Simulation summary

crystal  space group  theory  volume per atom [A^3/atom]
AgIrTi4  P4/mmm  GGA-PBEsol  15.9